Calculated properties

r2SCAN on HSE06 geometries run on silicon, Ag–H defect pair (Ag_Si–Hᵢ), charge +1, spin 1/2, about C1 symmetry, nucleus: Si with 4 Si at 2.35 to 2.36 Å, 3.75 Å from the atom with the most spin finished: N↑ − N↓ in the atom's Voronoi cell = 0.035 electrons